Simulation summary

When a nickel dopant on an aluminum site in Al₇BN₈ in Cm, no. 8 (an ordered alloy, on the 4b site with 4 N neighbours at a mean 1.90 Å) is calculated with DFT-HSE06, the nearest-neighbour Ni–N distance, charge state +3 is 1.81 Å, the Ni displacement from the ideal lattice site, charge state +3 is 0.16 Å, the nearest-neighbour Ni–N distance, charge state +2 is 1.87 Å, the Ni displacement from the ideal lattice site, charge state +2 is 0.21 Å, the nearest-neighbour Ni–N distance, charge state 0 is 1.88 Å and the Ni displacement from the ideal lattice site, charge state 0 is 0.01 Å. We ran DFT-HSE06 on an Al atom (bonded to 3 N at 1.87 to 1.88 Å and 1 S at 2.25 Å; bonded to the added S; 1.7 Å into the Al0.25Ga0.75N from the interface at the N face (000-1) of Al0.25Ga0.75N) at an N dangling bond (backed by three Al) with S in place of the N (charge 0; 0.7 Å into the Al0.25Ga0.75N from the interface at the N face (000-1) of Al0.25Ga0.75N) in a stack of Al₂O₃ film on the Al₀.₂₅Ga₀.₇₅N(0001) substrate (remark: one small model of the interface; the glass has partly ordered) and found that its IAO-derived net atomic charge q(Al) in the ground state is 0.96 e. When the deposition of Ti₅Si₃(s) from 5 Ti(N(CH₃)₂)4(g) and 3 SiH₃CH₃(g) with release of 20 CH₃NCH₂(g), 13 H₂(g) and 3 CH₄(g) is calculated with rev-vdW-DF2 (remark: this method missed its lab check, putting depositions too far uphill), the electronic energy of reaction is 25.56 eV, the Gibbs reaction energy at 200 °C, all gases at 1 bar each is 4.01 eV, the Gibbs reaction energy at 300 °C, all gases at 1 bar each is 0.21 eV and the Gibbs reaction energy at 400 °C, all gases at 1 bar each is -3.61 eV. We ran HSE06 + one-dimensional multiphonon theory on W on Al's site in α-Al2O3 in R-3c (net spin 1 μB at charge -2 and 0 μB at charge -3) (remark: one charge is never the lowest (negative U); one vibration describes it poorly; a lower state was found; depends on where the coupling is taken; such values missed their lab check badly, and real capture can be far faster) and found that its direct multiphonon-emission cross section for conduction-band electron capture at 300 K, q = -2 is 2.9e-23 cm², its direct multiphonon-emission cross section for conduction-band electron capture at 450 K, q = -2 is 1.3e-21 cm², its nonradiative electron capture coefficient at 300 K, direct multiphonon emission, for a center initially in charge state -2 is 5.4e-16 cm³/s and its local Arrhenius activation energy of the electron-capture cross-section σn at about 300 K, trap charge -2 before capture is 0.28 eV. When SiBr₂I* dissociation to SiBrI* and Br* on C54-phase TiSi₂(131) with mixed Si/Ti termination (indexed with a < b < c) is calculated with r2SCAN+rVV10//rev-vdW-DF2 (remark: the same calculation in rev-vdW-DF2 missed its lab check), the activation energy (Ea) relative to the adsorbed reactant state is 0.16 eV. We ran harmonic transition-state theory on rev-vdW-DF2 on the reaction SiOCH3* → CH3O* + Si* on Si-terminated ZrSi2(021) (axes c < a < b) (remark: this method missed its lab check on barriers) and found that its log10(k1/s⁻¹), forward step, T = 200 °C is 0.8, its log10(k1/s⁻¹), forward step, T = 300 °C is 2.7, its log10(k1/s⁻¹), forward step, T = 400 °C is 4.1 and its 300 °C reverse rate constant per site at unit coverages, log10(k/s⁻¹) is -0.4. When interstitial vanadium diffusion in c-boron nitride (path: the lowest for long-range travel, charge +2) is calculated with DFT-r2SCAN (remark: a change of spin could lower the barrier; a rival form or path lies close; not checked against measurements), the volume of migration, defined as +∂Em/∂p is -1.6 Å3, the dE_m/dε for in-plane biaxial strain, (001) plane (ε > 0 in tension, min. over orientations) is 53 meV/%, the strain derivative of the migration barrier for biaxial strain in the (001) plane (tensile positive), maximum over orientations is 64 meV/%, the min. dE_m/dε over orientations (uniaxial stress ∥ [110], tensile ε > 0) is -39 meV/% and the largest (most positive) strain coefficient of the migration energy among orientations, under uniaxial tension along [110] is 92 meV/%. We ran DFT-r2SCAN on a Ga atom (bonded to 4 O; 3.04 Å from the defect) at interstitial H (charge -1; as a hydroxyl; nearest metals Zn at 2.4 Å, Zn at 2.5 Å, Ga at 2.6 Å, Zn at 2.7 Å and Ga at 2.9 Å) in amorphous Ga-Zn-O with Ga:Zn = 1:1 (remark: such values missed their lab check; a learned potential made the glass; metals trap two of the electrons) and found that its ⁷¹Ga NMR quadrupolar coupling parameter C_Q is 16.5 MHz and its ηQ is 0.89. We ran PBEsol on HSE06 geometries on a boron dopant on a silicon site adjacent to an aluminum dopant on a silicon site in disilicon dinitride oxide in Cmc2₁, no. 36 (charge +1, spin 3/2, about C1 symmetry) and found that its total spin-up minus spin-down population of the Al atoms is 0.00 electrons, its total spin-up minus spin-down population of the B atoms is -0.01 electrons, its total spin-up minus spin-down population of the N atoms is 2.61 electrons, its total spin-up minus spin-down population of the O atoms is 0.39 electrons and its total spin-up minus spin-down population of the Si atoms is 0.01 electrons. When an interstitial potassium atom adjacent to a gallium dopant on a silicon site in α-quartz silica in P3₂21, no. 154 (charge +1, spin 1/2, about C1 symmetry, nucleus: O with 1 Si at 1.69 Å and 1 Ga at 1.93 Å, with the most spin) is calculated with DFT-HSE06 (remark: HSE06, which gave the structure, may spread the hole too far), the ¹⁷O principal hyperfine coupling constant (smallest in magnitude) is 63.9 MHz, the intermediate-magnitude principal value of the ¹⁷O hyperfine tensor is 65.1 MHz, the ¹⁷O HFC principal value Aii (greatest in magnitude) is -268 MHz and the A_iso^core(¹⁷O) is 93.4 MHz. When the aqueous cleavage of the Si-H bond of Si(SiH3)F2-H (a cluster model of silicon) by OH⁻ with N(CH3)4⁺ (3 further explicit waters, etchant at 1 mol/L, its parts already together, an alternative to the lowest path found, associative path) is calculated with r2SCAN-D4/SMD//B3LYP-D4 (remark: this method missed its lab check; rough, as a constrained structure stands in for a saddle), the Δ‡G at 25 °C (greatest increase from the reactants or any preceding local minimum) is 48.3 kJ/mol. When the reaction O-ZnCl* + H2O → O-Zn(OH)* + HCl (co-reactant's ligand exchange; following O-H* + ZnCl2 → O-ZnCl* + HCl; the grafted Zn is bonded to one O and one OH of the surface) on hydroxylated bixbyite In2O3(111), with 3.4 bridging OH per nm² (1.78 nm² cell) is calculated with ωB97M-V//r2SCAN+rVV10 (remark: r2SCAN+rVV10 missed its lab check on barriers; a lower path may exist; no saddle was found), the activation barrier from the adsorbed state is 2.51 eV.